Q: What does optB88-vdW//rev-vdW-DF2 give for CH₃CH₂I* dissociating to C₂H₅* + I* on Ru(0001) at 3.1 Me-amd/nm² (1.59 nm² cell, Me-amd: N,N'-dimethylacetamidinate) (remark: the same calculation in rev-vdW-DF2 missed its lab check on clean surfaces' barriers; any barrier to entering the layer is left out)?
A: The apparent activation energy relative to the gas-phase reactant is -0.30 eV.

Task: estimate the RPBE//rev-vdW-DF2 result for the breakup of surface-bound Mo(C₆H₆)₂ into adsorbed Mo(C₆H₆) and C₆H₆ fragments on the (321) face of molybdenum already carrying 6.6 CO per square nanometer (surface cell area 1.67 nm²) (remark: the saddle has no imaginary mode on a rigid slab; a lower path may have been missed).
Answer: apparent activation energy relative to the gas-phase reactant 0.98 eV

Q: What does r2SCAN+rVV10//rev-vdW-DF2 give for the reaction SiH3N(CH3)2* → SiH2N(CH3)2* + H* on Ni-terminated δ-Ni2Si(100) (axes b < a < c) precovered with 5.7 Cl per nm² (1.05 nm² cell) (remark: the same calculation in rev-vdW-DF2 missed its lab check on clean surfaces' barriers; the layer rearranges into a higher form than its reference, and a lower one may exist)?
A: The apparent activation energy relative to the gas-phase reactant is -2.03 eV and the transition-state destabilisation relative to the clean surface, both energies referenced to the gas (positive = less stable) is 0.40 eV.

Task: estimate the RPBE//rev-vdW-DF2 result for the reaction Ir(EtCp)(cod)* → Ir(cyclo[CCH2CH2CHCHCH2CH2CH])(EtCp)* + H* on Ir(111) precovered with 3.7 CO per nm² (1.61 nm² cell, cod: 1,5-cyclooctadiene) (remark: any barrier to entering the layer is left out).
Answer: apparent activation energy relative to the gas-phase reactant 1.60 eV

Task: estimate the rev-vdW-DF2 result for the reaction Rh(C2H4)2(Cp)* → Rh(C2H4)2* + (Cp)* on Rh(111) precovered with 3.8 NH per nm² (surface cell area 1.57 nm²) (remark: this method missed its lab check on clean surfaces' barriers; any barrier to entering the layer is left out; only an estimate, as no saddle converged).
Answer: apparent activation energy relative to the gas-phase reactant 0.06 eV

Q: What does r2SCAN+rVV10//rev-vdW-DF2 give for the elementary step HCl* → Cl* + H* on the Al-terminated RuAl(100) surface bearing 5.6 pre-adsorbed Cl per nm² (surface cell area 1.07 nm²) (remark: the same calculation in rev-vdW-DF2 missed its lab check on clean surfaces' barriers; the search may have missed a lower arrangement of the layer; any barrier to entering the layer is left out)?
A: The apparent activation energy relative to the gas-phase reactant is -0.43 eV.

Task: estimate the optB88-vdW//rev-vdW-DF2 result for Cl transfer from adsorbed Ti(CH₃)Cl₃ to the surface, leaving adsorbed Ti(CH₃)Cl₂, on Si-terminated C54-TiSi₂(111) already bearing 8.8 CH₃ per square nanometer (surface cell area 1.36 nm²) (remark: the same calculation in rev-vdW-DF2 missed its lab check on clean surfaces' barriers; the barrier may be too high, as the path starts above the reactants' lowest state; the surface itself rearranges; the layer rearranges into a higher form than its reference, and a lower one may exist; may include a further rebuilding of the surface).
Answer: apparent activation energy relative to the gas-phase reactant 1.58 eV

Q: What does RPBE//rev-vdW-DF2 give for the reaction SiH2Cl2* → SiH2Cl* + Cl* on Si-terminated CoSi2(111) precovered with 4.0 (Cp) per nm² (1.49 nm² cell) (remark: the layer has a lower arrangement that the search missed; the barrier may be too low, as DFT didn't follow the whole path)?
A: The apparent activation energy relative to the gas-phase reactant is 2.49 eV.

Task: estimate the r2SCAN+rVV10//rev-vdW-DF2 result for SiH₂I₂* dissociation to SiHI₂* and H* on the Co/Si-terminated CoSi(100) surface at a preadsorbed Cl coverage of 8.5 nm⁻² (surface cell area 1.17 nm²) (remark: the same calculation in rev-vdW-DF2 missed its lab check on clean surfaces' barriers; the layer rearranges into a higher form than its reference, and a lower one may exist; the slab's lower magnetic state isn't used).
Answer: apparent activation energy relative to the gas-phase reactant 1.18 eV

Task: estimate the RPBE//rev-vdW-DF2 result for Al(CH₃)₂Cl* dissociation to Al(CH₃)₂* and Cl* on the Al/Ir-terminated IrAl(110) surface at a preadsorbed Al coverage of 3.9 nm⁻² (surface cell area 1.02 nm²).
Answer: apparent activation energy relative to the gas-phase reactant -1.01 eV

Task: estimate the rev-vdW-DF2 result for the reaction Mo((CH3)3CN)2(N(CH3)2)2* → Mo((CH3)3CN)2(CH3NCH2)(N(CH3)2)* + H* on Si-terminated tetragonal MoSi2(112) precovered with 4.8 Cl per nm² (surface cell area 1.65 nm²) (remark: this method missed its lab check on clean surfaces' barriers; the surface itself rearranges; the layer rearranges into a higher form than its reference, and a lower one may exist; any barrier to entering the layer is left out).
Answer: apparent activation energy relative to the gas-phase reactant -0.09 eV

Q: What does RPBE//rev-vdW-DF2 give for the reaction Al(C2H5)2(hfac)* → Al(C2H5)(hfac)* + C2H5* on Al/Cu-terminated θ-CuAl2(101) (hfac: hexafluoroacetylacetonate) (remark: an earlier saddle may be higher; further bonds break past the saddle)?
A: The apparent activation energy relative to the gas-phase reactant is 0.56 eV.